First-principles data

When CdPbSSe [P6̄m2] is calculated with PET-MAD-S 1.6 (machine-learned potential), the atomic volume is 24.9 Å³ per atom.
When RhNiP [P6̄2m] is calculated with DFT-r2SCAN, the atomic volume is 11.8 Å³ per atom.